a-InGaZnO4, Zn atom (bonded to 4 O; 3.67 Å from the defect) at interstitial H (charge +1; as a hydroxyl; nearest metals In at 2.4 Å, In at 2.7 Å, Zn at 2.8 Å, Ga at 2.8 Å and In at 2.9 Å) by DFT-r2SCAN (remark: such values missed their lab check; a learned potential made the glass) => C_Q(⁶⁷Zn) 19.8 MHz, asymmetry parameter of the nuclear quadrupole interaction 0.38